{"formula": "tetragonal palladium indium germanide Pd7InGe2", "sg": "I4/mmm", "case": "(100)-oriented surface, d_slab = 6.0 Å", "xc": "DFT-PBEsol", "calculated bandgap [eV]": 0.00}